{"formula": "amorphous InGaZnO4 generated with a cooling rate of 270 K/ps", "case": "In atom (bonded to 6 O at 2.09 to 2.59 Å), defect-free, melt-quenched sample 2", "xc": "DFT (r2SCAN)", "remark": "such values missed their lab check, which had only other elements; a learned potential made the glass; the sign means little, as η is near 1", "quadrupole coupling constant C_Q of ¹¹⁵In [MHz]": -239, "η (EFG)": 0.94}